Relaxed structures from a DFT study of interstitial H near the interface of Al2SiO5 on GaN(0001)

They can include metastable forms and reference structures, such as a clean host or a free molecule. Learned potentials proposed many of the starting structures, and made any amorphous part.

A periodic cell (Al30Ga75H5N75O76Si15, net moment 1 μB), relaxed in HSE06:
276
Lattice="11.4785 0 0 -0.4415 11.47 0 0.5053 -0.5656 23.5528" pbc="T T T"
N 11.216 4.769 -0.001
N 1.02 10.129 0.029
N 3.597 0.934 0.066
N 0.481 1.685 0.058
N 2.72 3.986 0.101
N 8.089 5.59 0.12
N 10.322 7.857 0.069
N 7.253 8.658 0.125
N 9.399 10.893 0.089
N 5.023 6.334 0.188
N 1.897 7.076 0.22
Ga 8.464 0.736 0.514
Ga 5.381 1.535 0.528
Ga 10.686 3.023 0.632
Ga 7.575 3.76 0.564
Ga 9.909 6.032 0.635
Ga 5.834 9.871 0.59
Ga 2.828 10.564 0.599
Ga 2.258 2.212 0.693
Ga 4.505 4.531 0.662
Ga 1.44 5.263 0.726
Ga 3.693 7.601 0.723
Ga 0.584 8.368 0.729
Ga 8.982 9.103 0.74
Ga -0.301 11.395 0.703
Ga 6.777 6.883 0.753
N 8.482 0.701 2.496
N 5.407 1.47 2.507
N 7.609 3.762 2.536
N 2.303 2.21 2.626
N 10.695 2.994 2.59
N 4.518 4.519 2.617
N 9.845 6.058 2.599
N 5.85 9.904 2.56
N 2.769 10.63 2.572
N -0.327 11.394 2.63
N 1.44 5.288 2.667
N 6.757 6.835 2.673
N 3.652 7.594 2.666
N 0.565 8.359 2.656
N 8.968 9.118 2.661
Ga 6.726 0.209 3.186
Ga 3.651 0.941 3.205
Ga 0.536 1.717 3.245
Ga 8.922 2.482 3.177
Ga 5.85 3.246 3.191
Ga 2.762 3.999 3.247
Ga 11.148 4.771 3.241
Ga 8.077 5.535 3.221
Ga 4.974 6.303 3.24
Ga 7.176 8.635 3.241
Ga 4.095 9.382 3.241
Ga 9.372 10.918 3.23
Ga 1.89 7.075 3.276
Ga 10.282 7.833 3.269
Ga 1.016 10.141 3.263
N 6.731 0.196 5.148
N 8.934 2.475 5.136
N 5.848 3.243 5.146
N 3.641 0.944 5.166
N 0.546 1.708 5.195
N 2.757 3.996 5.195
N 11.148 4.767 5.185
N 8.063 5.535 5.172
N 4.963 6.302 5.185
N 1.877 7.076 5.218
N 10.274 7.841 5.21
N 7.168 8.617 5.189
N 4.083 9.376 5.19
N 1 10.141 5.208
N 9.378 10.905 5.178
Ga 11.582 -0.073 5.835
Ga 8.495 0.703 5.795
Ga 5.402 1.467 5.784
Ga 2.317 2.214 5.819
Ga 10.695 2.984 5.792
Ga 7.612 3.745 5.778
Ga 4.525 4.518 5.795
Ga 1.438 5.281 5.808
Ga 9.829 6.048 5.798
Ga 6.728 6.817 5.788
Ga 3.653 7.586 5.818
Ga 0.564 8.359 5.842
Ga 8.936 9.118 5.811
Ga 5.841 9.886 5.817
Ga 2.764 10.639 5.842
N 8.504 0.696 7.743
N 5.391 1.469 7.729
N 10.702 2.981 7.74
N 7.611 3.74 7.727
N 4.511 4.519 7.742
N 9.835 6.047 7.735
N 6.715 6.81 7.735
N 11.571 -0.086 7.798
N 2.309 2.207 7.784
N 1.437 5.283 7.752
N 3.651 7.58 7.761
N 0.572 8.371 7.792
N 8.935 9.103 7.761
N 5.829 9.877 7.767
N 2.755 10.627 7.801
Ga 6.725 0.205 8.343
Ga 8.056 5.54 8.312
Ga 3.65 0.934 8.408
Ga 0.528 1.704 8.39
Ga 8.942 2.48 8.373
Ga 5.833 3.254 8.357
Ga 2.754 4.01 8.381
Ga 11.153 4.763 8.353
Ga 4.951 6.294 8.397
Ga 1.893 7.068 8.386
Ga 10.279 7.833 8.365
Ga 7.161 8.591 8.373
Ga 4.071 9.341 8.447
Ga 9.353 10.876 8.42
Ga 0.997 10.151 8.471
N 8.071 5.549 10.236
N 6.722 0.228 10.261
N 8.952 2.493 10.33
N 5.824 3.268 10.297
N 2.733 4.007 10.344
N 11.158 4.752 10.299
N 4.938 6.27 10.349
N 1.894 7.058 10.315
N 10.311 7.812 10.299
N 7.141 8.573 10.312
N 3.653 0.929 10.37
N 0.509 1.694 10.353
N 4.062 9.31 10.41
N 9.309 10.855 10.393
N 0.985 10.182 10.477
Ga 9.828 6.04 10.843
Ga 5.422 1.47 10.917
Ga 2.294 2.208 10.866
Ga 7.602 3.795 10.851
Ga 1.422 5.302 10.925
Ga 6.716 6.78 10.882
Ga 0.584 8.333 10.925
Ga 5.847 9.892 10.899
Ga 11.485 -0.067 11.022
Ga 8.447 0.716 10.95
Ga 10.703 3.002 10.963
Ga 4.501 4.511 10.995
Ga 8.914 9.018 10.997
Ga 3.632 7.517 11.105
Ga 2.811 10.62 11.119
H 9.038 8.631 12.474
O 5.969 10.378 12.607
O 2.261 2.045 12.732
O 7.575 3.822 12.699
O 9.766 5.647 12.683
O 6.818 6.391 12.665
O 0.983 8.241 12.726
O 8.36 1.081 12.813
O 5.491 1.803 12.78
O 4.167 4.151 12.837
O 1.127 5.469 12.809
O 11.077 0.353 12.862
O 11.116 3.135 12.872
O 3.543 7.045 12.879
O 3.255 10.666 12.907
Al 7.139 2.255 13.415
Al 0.62 1.735 13.475
Al 3.9 2.226 13.521
Al 11.111 4.813 13.458
Al 8.169 5.439 13.488
Al 2.115 6.626 13.742
Al 9.511 0.169 13.857
O 8.139 10.081 13.957
Si 6.456 10.074 14.071
Si 0.565 8.834 14.167
Al 6.339 7.051 14.262
Si 4.273 4.755 14.366
O 10.503 8.898 14.448
Si 2.857 10.867 14.435
O 1.369 10.183 14.508
O 8.117 7.061 14.576
O 5.92 8.652 14.573
O 3.519 0.987 14.765
O 5.489 5.645 14.809
Al 8.841 8.642 14.814
O 8.649 4.541 14.911
O 4.216 3.227 15.015
O 2.837 5.324 14.972
O 1.139 7.511 15.014
O 0.823 1.54 15.11
O 7.19 2.359 15.091
O 6.519 -0.326 15.18
O 11.117 5.233 15.223
O 9.682 0.73 15.441
O 3.568 10.32 15.852
Si 9.695 4.777 16.035
Al 3.85 2.138 16.445
Al 11.535 6.747 16.356
O 8.583 9.23 16.384
Si 6.734 2.414 16.577
Al 1.127 1.078 16.688
Al 2.416 4.65 16.69
Al 5.219 10.984 16.664
O 5.431 1.406 16.814
O 1.336 3.295 16.928
O 9.933 3.416 16.895
Al 9.44 1.169 17.027
O 9.715 6.132 16.978
O 0.774 10.753 16.971
O 6.443 3.845 17.189
O 1.515 6.102 17.163
O 2.788 1.035 17.325
O 4.119 7.197 17.289
O 11.22 8.196 17.272
Al 2.655 10.686 17.407
O 3.786 3.745 17.467
O 7.807 1.643 17.591
Al 11.395 3.211 17.846
O 6.79 6.795 17.787
Si 8.143 9.656 17.819
O 6.534 10.094 17.785
O 11.174 1.378 17.939
Si 0.398 9.472 17.918
Al 2.535 7.35 17.989
O 2.017 9.064 18.103
O 9.346 -0.331 18.221
O 4.224 10.772 18.22
Al 8.477 6.751 18.29
Si 5.326 7.065 18.356
Al 5.279 4.024 18.473
O 8.518 8.458 18.823
O 4.963 5.642 19.201
O 11.205 10.131 19.199
Al 10.714 0.081 19.29
O 11.234 4.131 19.272
Al 5.452 10.104 19.27
Al 7.446 1.817 19.426
O 8.805 5.383 19.382
O 5.101 8.326 19.4
O 2.446 6.609 19.513
O 9.075 2.626 19.572
O 6.051 2.866 19.613
Si 9.701 4.162 19.822
O 7.054 0.122 19.98
Si 3.342 5.628 20.353
O 10.664 0.897 20.904
O 5.318 10.067 21.135
O 1.727 -0.393 21.314
O 1.409 2.604 21.326
O 11.503 5.978 21.314
O 2.924 8.985 21.281
O 7.561 2.016 21.363
O 10.069 3.811 21.414
O 2.295 4.816 21.396
O 9.36 7.445 21.364
O 0.269 8.615 21.433
O 8.002 9.924 21.367
Al 9.382 2.145 21.534
O 4.565 2.425 21.507
Si 6.13 2.934 21.539
O 6.495 4.505 21.461
O 4.139 6.558 21.47
O 6.379 7.512 21.461
Al 4.597 8.408 21.45
Si 6.71 10.857 21.511
Al 0.463 4.319 21.6
Al 0.842 1.007 21.747
Al 3.053 3.237 21.781
Si 10.869 7.315 21.836
Al 7.921 8.226 21.784
Si 1.543 9.553 21.789
Al 5.751 5.958 21.908
H 4.067 0.402 22.6
H 9.907 10.246 22.625
H 8.585 5.064 22.655
H 2.426 6.482 22.757
N 7.168 -0.304 23.289
N 9.447 1.94 23.438
N 6.304 2.744 23.46
N 4.63 8.734 23.5

A periodic cell (Al30Ga75H5N75O76Si15, charge -1), relaxed in HSE06:
276
Lattice="11.4785 0 0 -0.4415 11.47 0 0.5053 -0.5656 23.5528" pbc="T T T"
N 11.186 4.746 0.015
N 4.977 6.296 0.006
N 10.304 7.834 0.044
N 0.989 10.102 0.032
N 3.576 0.912 0.056
N 0.463 1.663 0.08
N 2.691 3.947 0.144
N 8.084 5.554 0.101
N 7.217 8.617 0.091
N 9.375 10.863 0.088
Ga 8.451 0.714 0.505
Ga 5.37 1.508 0.503
Ga 7.569 3.734 0.554
Ga 4.495 4.532 0.61
Ga 9.884 6.019 0.642
N 1.902 7.019 0.645
Ga 5.83 9.848 0.599
Ga 2.788 10.544 0.634
Ga 2.239 2.183 0.716
Ga 10.677 3.003 0.665
Ga 6.701 6.82 0.653
Ga 3.681 7.532 0.695
Ga 0.588 8.31 0.742
Ga 8.949 9.062 0.723
Ga -0.328 11.365 0.715
Ga 1.418 5.244 0.78
N 8.466 0.684 2.49
N 5.394 1.448 2.49
N 7.597 3.736 2.528
N 2.295 2.17 2.643
N 10.673 2.968 2.612
N 4.512 4.499 2.587
N 9.832 6.039 2.604
N 6.742 6.801 2.61
N 8.936 9.096 2.647
N 5.849 9.898 2.558
N 2.751 10.608 2.592
N -0.35 11.386 2.64
N 1.405 5.187 2.736
N 3.727 7.588 2.687
N 0.501 8.386 2.693
Ga 1.891 7.052 3.075
Ga 6.717 0.195 3.183
Ga 3.644 0.914 3.214
Ga 8.903 2.458 3.183
Ga 5.833 3.228 3.175
Ga 8.057 5.52 3.198
Ga 4.981 6.275 3.24
Ga 7.152 8.595 3.215
Ga 4.096 9.361 3.244
Ga 9.351 10.891 3.225
Ga 0.522 1.7 3.26
Ga 2.763 3.962 3.256
Ga 11.121 4.744 3.273
Ga 10.256 7.82 3.279
Ga 0.989 10.128 3.282
N 6.723 0.183 5.148
N 8.922 2.458 5.145
N 5.84 3.223 5.139
N 1.871 7.062 5.144
N 3.636 0.929 5.176
N 0.536 1.694 5.212
N 2.761 3.97 5.208
N 11.124 4.75 5.213
N 8.048 5.519 5.161
N 4.965 6.273 5.189
N 10.252 7.825 5.222
N 7.155 8.595 5.174
N 4.077 9.369 5.198
N 0.989 10.136 5.226
N 9.363 10.889 5.178
Ga 11.568 -0.089 5.844
Ga 8.483 0.687 5.801
Ga 5.395 1.452 5.789
Ga 2.31 2.2 5.829
Ga 10.683 2.969 5.806
Ga 7.601 3.733 5.775
Ga 4.522 4.498 5.801
Ga 1.438 5.285 5.766
Ga 9.81 6.034 5.802
Ga 6.718 6.8 5.788
Ga 3.629 7.56 5.773
Ga 0.569 8.328 5.803
Ga 8.921 9.102 5.809
Ga 5.835 9.869 5.81
Ga 2.755 10.624 5.846
N 5.384 1.46 7.739
N 7.603 3.731 7.732
N 1.437 5.274 7.735
N 9.826 6.037 7.742
N 6.712 6.8 7.738
N 3.647 7.563 7.738
N 11.56 -0.094 7.809
N 8.495 0.687 7.754
N 2.303 2.197 7.798
N 10.694 2.97 7.756
N 4.51 4.506 7.75
N 0.568 8.358 7.776
N 8.927 9.1 7.763
N 5.831 9.871 7.763
N 2.748 10.62 7.807
Ga 11.157 4.76 8.346
Ga 8.05 5.531 8.317
Ga 6.717 0.196 8.355
Ga 3.643 0.924 8.418
Ga 0.523 1.693 8.401
Ga 8.934 2.472 8.381
Ga 5.827 3.243 8.37
Ga 2.749 4.006 8.38
Ga 4.944 6.285 8.393
Ga 1.89 7.057 8.367
Ga 10.276 7.827 8.354
Ga 7.157 8.582 8.373
Ga 4.069 9.323 8.421
Ga 9.346 10.869 8.433
Ga 0.987 10.135 8.463
N 8.071 5.545 10.242
N 6.712 0.227 10.279
N 8.948 2.49 10.341
N 5.82 3.261 10.315
N 11.167 4.755 10.301
N 1.897 7.056 10.303
N 10.305 7.814 10.293
N 7.142 8.569 10.311
N 3.643 0.923 10.384
N 0.505 1.692 10.365
N 2.739 4.007 10.352
N 4.942 6.261 10.355
N 4.069 9.301 10.377
N 9.306 10.858 10.414
N 0.977 10.177 10.48
Ga 9.831 6.04 10.838
Ga 5.406 1.467 10.943
Ga 2.29 2.21 10.879
Ga 7.6 3.792 10.857
Ga 1.433 5.305 10.933
Ga 6.718 6.778 10.888
Ga 0.581 8.324 10.914
Ga 5.842 9.883 10.897
Ga 11.485 -0.063 11.045
Ga 8.439 0.716 10.97
Ga 10.701 3.008 10.966
Ga 4.5 4.507 11.02
Ga 8.91 9.016 11.003
Ga 3.635 7.523 11.091
Ga 2.813 10.597 11.098
H 9.03 8.64 12.484
O 6.008 10.328 12.611
O 2.238 2.101 12.742
O 7.571 3.834 12.703
O 9.79 5.667 12.684
O 6.856 6.422 12.676
O 0.956 8.198 12.717
O 8.345 1.095 12.837
O 5.46 1.819 12.803
O 1.183 5.462 12.831
O 11.082 0.385 12.898
O 11.107 3.162 12.87
O 4.179 4.158 12.89
O 3.563 7.088 12.868
O 3.316 10.509 12.864
Al 7.113 2.27 13.42
Al 0.617 1.783 13.497
Al 11.144 4.837 13.457
Al 8.196 5.438 13.495
Al 3.869 2.248 13.591
Al 2.158 6.649 13.761
Al 9.506 0.201 13.891
O 8.152 10.105 13.988
Si 0.563 8.829 14.146
Si 6.469 10.081 14.093
Al 6.38 7.056 14.283
Si 4.302 4.769 14.411
O 1.357 10.203 14.406
Si 2.88 10.824 14.363
O 10.509 8.904 14.454
O 8.152 7.058 14.605
O 5.966 8.656 14.635
O 3.447 0.923 14.657
O 5.574 5.61 14.815
Al 8.853 8.656 14.836
O 8.723 4.506 14.886
O 2.959 5.494 15.035
O 1.158 7.542 15.026
O 7.116 2.413 15.089
O 4.115 3.264 15.115
O 6.502 -0.278 15.156
O 0.772 1.712 15.165
O 11.178 5.247 15.222
O 9.708 0.763 15.472
O 3.576 10.299 15.807
Si 9.764 4.759 16.011
Al 0.093 6.756 16.377
O 8.638 9.284 16.395
Al 5.649 -0.371 16.647
Al 1.073 0.847 16.561
Si 6.677 2.443 16.583
Al 3.654 2.38 16.709
O 5.316 1.514 16.822
O 10.104 3.363 16.811
O 0.781 10.6 16.823
O 1.753 3.497 16.907
Al 2.78 4.997 16.886
O 9.735 6.11 16.948
Al 9.488 1.368 17.024
O 6.575 3.885 17.234
O 2.698 0.991 17.293
O 1.515 6.192 17.25
O 11.196 8.162 17.345
Al 2.68 10.667 17.348
O 7.768 1.611 17.535
O 3.989 6.601 17.52
Al 11.704 3.239 17.66
O 3.982 3.861 17.726
O 6.777 6.744 17.729
Si 8.169 9.712 17.822
O 6.559 10.153 17.767
O 11.315 1.393 17.86
Si 0.423 9.438 17.911
O 2.064 9.074 18.09
O 9.383 -0.273 18.241
Al 8.479 6.724 18.247
Al 2.512 7.356 18.182
O 4.229 10.811 18.185
Si 5.357 6.885 18.453
Al 5.521 4.08 18.602
O 8.485 8.448 18.785
O 11.318 4.075 19.109
Al 10.778 0.154 19.249
O 4.986 8.297 19.154
Al 5.435 10.037 19.201
O 11.297 10.218 19.151
O 8.867 5.302 19.279
Al 7.534 1.751 19.406
O 9.168 2.536 19.419
O 5.339 5.603 19.519
O 6.182 2.83 19.652
Si 9.794 4.073 19.667
O 2.141 6.805 19.708
O 7.067 0.108 19.991
O 10.701 0.9 20.899
O 5.331 10.01 21.063
Si 2.432 6.449 21.201
O 1.716 -0.378 21.335
O 7.662 2.027 21.343
O 10.134 3.748 21.287
O 11.464 5.954 21.267
O 9.316 7.386 21.339
O 2.914 9.083 21.272
O 1.421 2.616 21.354
O 4.585 2.785 21.419
O 2.25 4.835 21.432
O 6.294 7.539 21.381
O 0.171 8.668 21.407
O 8.003 9.872 21.355
Al 9.437 2.117 21.549
Si 6.234 2.995 21.517
O 6.701 4.534 21.495
Al 5.643 5.907 21.547
O 4.016 6.705 21.527
Si 6.719 10.81 21.482
Al 4.563 8.467 21.626
Al 0.425 4.289 21.651
Al 0.848 1.018 21.772
Si 10.829 7.308 21.817
Al 7.869 8.172 21.754
Si 1.492 9.561 21.802
Al 3.016 3.303 21.856
H 1.731 7.207 22.178
H 4.007 0.331 22.592
H 8.554 5.014 22.635
H 9.893 10.216 22.625
N 7.155 -0.332 23.259
N 9.458 1.919 23.444
N 6.304 2.709 23.421
N 4.609 8.742 23.546

A periodic cell (Al30Ga75H5N75O76Si15, charge -1), relaxed in HSE06:
276
Lattice="11.4785 0 0 -0.4415 11.47 0 0.5053 -0.5656 23.5528" pbc="T T T"
N 8.111 5.567 0.04
N 10.334 7.871 0.033
N 4.111 9.431 0.01
N 1.023 10.187 0.039
N 3.588 0.957 0.122
N 0.486 1.729 0.051
N 2.767 4.01 0.086
N 7.266 8.612 0.051
N 9.411 10.907 0.086
Ga 8.491 0.752 0.531
Ga 7.568 3.747 0.478
Ga 3.721 7.612 0.513
Ga 5.379 1.509 0.551
Ga 10.668 3.038 0.594
Ga 4.547 4.595 0.573
Ga 1.482 5.325 0.608
Ga 9.918 6.033 0.578
Ga 0.626 8.375 0.628
Ga 5.886 9.87 0.557
Ga 2.264 2.261 0.68
Ga 6.782 6.86 0.65
Ga 8.978 9.107 0.682
Ga 2.804 10.63 0.664
Ga -0.308 11.439 0.687
N 8.493 0.707 2.501
N 5.415 1.465 2.522
N 7.61 3.759 2.479
N 9.847 6.057 2.546
N 3.655 7.586 2.52
N 5.876 9.893 2.538
N 2.304 2.229 2.621
N 10.69 3.001 2.56
N 4.542 4.536 2.553
N 1.457 5.322 2.569
N 6.764 6.826 2.599
N 0.589 8.354 2.569
N 8.975 9.116 2.614
N 2.768 10.643 2.61
N -0.325 11.403 2.617
Ga 6.733 0.198 3.175
Ga 3.651 0.958 3.207
Ga 0.537 1.728 3.221
Ga 8.92 2.493 3.155
Ga 5.856 3.255 3.153
Ga 2.778 4.026 3.179
Ga 11.167 4.783 3.175
Ga 8.075 5.529 3.164
Ga 4.979 6.316 3.168
Ga 1.916 7.087 3.207
Ga 10.297 7.831 3.202
Ga 7.189 8.614 3.199
Ga 4.107 9.362 3.176
Ga 1.01 10.134 3.232
Ga 9.376 10.911 3.206
N 6.729 0.18 5.136
N 8.929 2.467 5.115
N 5.845 3.235 5.118
N 2.761 3.997 5.143
N 11.157 4.761 5.132
N 8.06 5.522 5.127
N 4.963 6.298 5.129
N 4.088 9.353 5.146
N 3.642 0.935 5.164
N 0.545 1.698 5.174
N 1.886 7.07 5.16
N 10.28 7.829 5.155
N 7.173 8.596 5.155
N 0.996 10.12 5.178
N 9.375 10.888 5.156
Ga 9.829 6.036 5.749
Ga 11.582 -0.091 5.804
Ga 8.491 0.688 5.772
Ga 5.405 1.457 5.771
Ga 2.319 2.214 5.784
Ga 10.694 2.978 5.757
Ga 7.607 3.738 5.752
Ga 4.527 4.516 5.758
Ga 1.444 5.277 5.764
Ga 6.725 6.802 5.757
Ga 3.657 7.57 5.787
Ga 0.564 8.339 5.806
Ga 8.939 9.097 5.781
Ga 5.844 9.864 5.789
Ga 2.765 10.617 5.808
N 8.49 0.669 7.72
N 5.388 1.444 7.722
N 10.692 2.953 7.71
N 7.598 3.718 7.703
N 4.51 4.5 7.714
N 1.438 5.263 7.715
N 9.825 6.023 7.694
N 6.706 6.784 7.714
N 3.647 7.549 7.735
N 8.929 9.075 7.736
N 5.83 9.85 7.747
N 11.568 -0.124 7.764
N 2.31 2.186 7.751
N 0.562 8.338 7.759
N 2.748 10.594 7.778
Ga 6.718 0.175 8.346
Ga 0.529 1.666 8.343
Ga 8.925 2.45 8.344
Ga 11.148 4.742 8.308
Ga 8.047 5.514 8.293
Ga 10.27 7.803 8.348
Ga 3.643 0.904 8.389
Ga 5.824 3.231 8.351
Ga 2.755 3.984 8.352
Ga 4.946 6.268 8.396
Ga 1.886 7.048 8.364
Ga 7.158 8.561 8.366
Ga 4.073 9.31 8.423
Ga 9.345 10.854 8.393
Ga 0.986 10.111 8.454
N 11.152 4.712 10.249
N 8.056 5.506 10.219
N 6.704 0.188 10.277
N 0.509 1.626 10.294
N 8.923 2.448 10.301
N 5.807 3.234 10.298
N 2.735 3.963 10.314
N 1.878 7.036 10.295
N 10.289 7.771 10.285
N 7.142 8.533 10.313
N 3.636 0.883 10.359
N 4.929 6.233 10.363
N 4.066 9.266 10.377
N 9.292 10.838 10.355
N 0.964 10.119 10.475
Ga 2.274 2.167 10.849
Ga 9.816 5.991 10.822
Ga 5.399 1.438 10.93
Ga 10.695 2.936 10.86
Ga 7.59 3.755 10.858
Ga 1.426 5.264 10.872
Ga 6.715 6.738 10.901
Ga 5.838 9.848 10.915
Ga 11.463 -0.116 11.014
Ga 8.434 0.681 10.967
Ga 4.484 4.47 11.016
Ga 0.555 8.277 10.954
Ga 8.913 9.003 10.99
Ga 3.613 7.49 11.109
Ga 2.8 10.561 11.086
H 9.118 8.807 12.493
O 5.991 10.267 12.64
O 2.213 2.011 12.708
O 11.09 2.998 12.715
O 7.558 3.766 12.703
O 1.167 5.377 12.735
O 9.785 5.578 12.652
O 6.86 6.354 12.687
O 5.444 1.775 12.795
O 0.813 8.084 12.795
O 11.038 0.259 12.869
O 8.324 1.009 12.851
O 4.122 4.11 12.874
O 3.452 7.044 12.878
O 3.234 10.406 12.861
Al 11.152 4.652 13.31
Al 0.58 1.664 13.449
Al 7.104 2.212 13.445
Al 8.216 5.377 13.527
Al 3.836 2.172 13.569
Al 2.022 6.588 13.741
Al 9.469 0.078 13.915
Si 6.411 9.989 14.135
O 8.09 9.989 14.106
Si 0.447 8.735 14.237
Al 6.348 6.971 14.298
Si 4.211 4.717 14.4
Si 2.811 10.734 14.363
O 1.304 10.081 14.455
O 3.432 0.836 14.626
O 8.107 6.987 14.649
O 5.882 8.562 14.639
O 10.416 8.891 14.614
O 5.477 5.558 14.812
O 8.743 4.415 14.878
O 11.353 4.652 15.007
O 2.854 5.434 15.036
Al 8.773 8.567 15.044
O 0.722 1.495 15.105
O 7.044 2.355 15.124
O 4.015 3.202 15.089
O 1.013 7.41 15.102
O 5.986 11.099 15.2
O 9.616 0.662 15.499
O 3.492 10.227 15.817
Si 9.956 4.544 15.862
Al 5.513 -0.362 16.646
Al 0.982 0.741 16.567
Si 6.601 2.44 16.62
Al 0.101 6.764 16.61
O 8.487 9.166 16.606
Al 3.542 2.316 16.674
O 5.233 1.495 16.836
O 10.061 3.174 16.805
O 1.643 3.329 16.844
Al 2.543 4.849 16.786
O 10.122 5.857 16.759
O 0.682 10.495 16.901
Al 9.411 1.342 17.029
O 2.629 0.898 17.249
O 6.433 3.888 17.25
Al 2.559 10.562 17.343
O 1.548 6.142 17.441
O 7.71 1.69 17.627
O 3.823 3.885 17.649
O 11.122 8.101 17.594
Al 11.629 3.122 17.683
O 3.979 6.978 17.676
O 11.297 1.314 17.895
O 6.49 10.301 17.947
O 6.74 6.87 18.03
Si 8.076 9.745 17.999
Si 0.339 9.41 18.081
O 1.972 9.044 18.25
O 4.106 10.731 18.165
O 9.328 -0.246 18.278
Al 2.449 7.324 18.461
Al 5.325 4.079 18.567
Si 5.277 6.98 18.631
O 11.41 4.099 19.078
O 8.274 8.626 19.142
Al 5.281 10.013 19.199
Al 10.709 0.18 19.313
O 9 5.373 19.331
Al 8.036 6.842 19.252
O 11.189 10.216 19.28
O 9.229 2.653 19.418
Al 7.545 2.121 19.467
O 5.164 5.579 19.51
O 5.915 2.753 19.607
O 5.046 8.328 19.585
Si 9.915 4.149 19.699
O 2.212 7.022 20.108
O 7.948 0.767 20.709
O 10.741 1.012 20.892
O 7.14 6.646 20.883
O 5.539 10.517 20.879
O 1.679 -0.308 21.308
O 1.574 2.658 21.322
O 7.58 3.036 21.273
O 10.271 3.776 21.285
O 9.49 7.489 21.26
O 3.03 9.342 21.314
Al 9.301 2.15 21.437
O 2.45 4.798 21.357
O 0.267 6.006 21.416
O 0.412 8.618 21.442
O 4.529 1.922 21.524
Al 5.631 5.876 21.463
Si 2.594 6.408 21.529
O 8.128 9.862 21.469
Si 5.928 2.826 21.554
Al 0.586 4.249 21.607
O 5.056 4.218 21.554
O 4.195 6.916 21.588
Al 4.628 8.731 21.599
Si 6.975 10.944 21.582
Al 0.873 1.121 21.729
Al 7.89 8.119 21.694
Al 3.319 3.262 21.756
Si 10.958 7.342 21.819
H 6.198 8.453 21.812
Si 1.569 9.695 21.817
H 8.613 5.043 22.574
H 9.878 10.28 22.621
H 4.099 0.484 22.652
N 7.215 -0.313 23.344
N 9.427 1.939 23.371
N 6.286 2.692 23.43
N 2.39 6.576 23.365
N 11.746 4.207 23.532
N 5.6 5.801 23.524
